formula; symmetry; case; theory; result
AlYMg2; Fm-3m; -; HSE06; heat of formation -0.08 eV atom⁻¹
NiZrGeAs; P4/nmm; -; r²SCAN; net magnetic moment μ 0.09 μB per atom
LaYSi2O7; C2; C2 order with 100% unlike pairs; PBEsol; volume per atom 13.6 Å³/atom
Zr4Li intermetallic; C2/m; -; vdW-DF-cx; density of electronic states g(E) within roughly 0.2 eV on either side of the Fermi level 1.082 states/eV per atom
NbSeSH; R3m; -; r²SCAN+D3(BJ); reciprocal of the direction-averaged inverse hole effective mass 0.877 m₀
perovskite KNiF3; Pm-3m; +1.5% biaxial strain in the (001) plane; r²SCAN; net magnetic moment μ 0.00 μB per atom
K6OSe2; P-3m1; +3% shear strain between [1-100] and [0001]; HSE06; "strong-absorption edge at α = 10 × 10⁴ cm⁻¹ 3.858 eV; spectral reflectance at 589 nm 10.16 %; refractive index at a wavelength of 589 nm 1.936; Im(ñ) at 589 nm 0.000; refractive index at a wavelength of 193 nm 1.988; Im(ñ) at 193 nm 1.515"
Cu3PtZn intermetallic; C2/c; -; r²SCAN; density of electronic states g(E) within roughly 0.2 eV on either side of the Fermi level 0.297 states/eV per atom